Calculated properties

Q: What does r²SCAN on HSE06 geometries give for the boron-nitrogen pair (B<sub>Al</sub>–N<sub>i</sub>) in wurtzite aluminum nitride [P6<sub>3</sub>mc] (charge +2, spin 1/2, about Cs symmetry, nucleus: N with 2 N at 1.40 to 1.41 Å and 1 B at 1.45 Å, part of the defect and with the most spin)?
A: The e²Qq/h (¹⁴N) is 4.23 MHz and the spin density integrated over the atom's Voronoi cell is 0.545 electrons.